DFT results

4H-SiC, nearest-neighbor P_Si–Oᵢ pair, 4H polytype, charge 0, spin 1/2, on the hexagonal site of Si, about Cs symmetry, nucleus: C with 4 Si at 1.88 to 1.89 Å, 4.43 Å from the atom with the most spin, mean of 2 alike / DD-PBE0 on HSE06 geometries (remark: this charge is never the stable one) / isotropic ¹³C hyperfine coupling a 19.1 MHz / axial ¹³C hyperfine coupling b (A∥ = a + 2b) 0.90 MHz / net spin on the atom (in its Voronoi cell) 0.010 electrons